Compound  Symmetry  Method  Result
Au₂Cu₅Pt₂  C2/m  r²SCAN  interband ε2 at 3 eV 9.9; interband ε2 at 5 eV 6.0
InSrRb₂Sb₂  Ibam  r2SCAN+rVV10  interband ε2 at 3 eV 8.5; interband ε2 at 5 eV 4.0
PdSbAs₂  C2/m  r²SCAN  interband ε2 at 0.5 eV 38; interband ε2 at 0.75 eV 31; interband ε2 at 1 eV 33; interband ε2 at 1.25 eV 36; interband ε2 at 1.5 eV 33; interband ε2 at 2 eV 20
Al₄NiLu  Cmcm  r²SCAN  interband ε2 at 0.5 eV 58; interband ε2 at 0.75 eV 39; interband ε2 at 1 eV 34; interband ε2 at 1.25 eV 33; interband ε2 at 1.5 eV 35; interband ε2 at 2 eV 26